Calculated properties

Mg₂Pd₅Al (Pbam, No. 55) by DFT-PBEsol -> atomic volume 15 Å³/atom
PdNb₂S₆ (C2/m, No. 12), chlorine-on-sulfur substitution (Cl(S)) (site 1 of 3), doped with 16.7% chlorine by HSE06+D3(BJ) -> density of states within about 0.4 eV of the Fermi energy 0.237 states/eV per atom
CoNi₂Cu (I4/mmm, No. 139), (100)-oriented surface, 3.5 Å slab by DFT-PBEsol -> density of states within about 0.2 eV of the Fermi energy 1.155 states/eV per atom, spin polarisation in the vicinity of the Fermi level -67.12 %, largest local magnetic moment (spin contribution) 1.800 μB
SrCoSeO₆ (P312, No. 149), (112̄0)-oriented surface, 4.9 Å slab by DFT-PBEsol -> electron affinity χ 5.5 eV